Calculated properties

## Ta-V-Rh compound Ta3V3Rh2 (R32), Va_Ta^{×} center, 32 atoms per supercell
r2SCAN results
near-Fermi-level density of states (DOS, window half-width ≈ 0.4 eV): 0.879 states/eV per atom

## Ca-Mg-In compound Ca3Mg2In2, (001) slab, with a thickness of about 10 Å, orientation given in the ordered crystal's own axes
PBEsol results
electron work function: 2.6 eV

## strontium ruthenium iron oxide (Sr4RuFe3O12) (P4/mmm), Va_O^{×} center (site 4 of 4), 40 atoms per supercell
r2SCAN results
mean radial displacement of the defect's first coordination shell (positive outward): 0.053 Å
largest atomic shift in the host crystal: 0.216 Å

## calcium manganese ruthenium germanide (CaMnRuGe2) (I-4m2)
PBEsol results
magnetic moment per atom: 0.5 μ_B/atom